- bare, distorted (100) surface of cubic TaN, surface Ta atom (bonded to 5 N, and to O of the adsorbate; 0.4 Å below the adsorbate-free surface's top heavy atom) beside intact adsorbed OH, adsorption density 0.65 nm⁻²: r2SCAN ΔSCF on r2SCAN+rVV10 geometries (remark: its lab check passed, but had no case like this; the thin slab distorts; the surface is metastable, as it has a lower form; the slab is probably too thin, so it may be 0.4 eV off) ΔBE(Ta 4f7/2) vs. the substrate peak 0.29 eV, Ta 4f7/2 initial-state shift vs. the substrate line 0.04 eV, screening component of the substrate-referenced tantalum 4f7/2 binding-energy shift 0.25 eV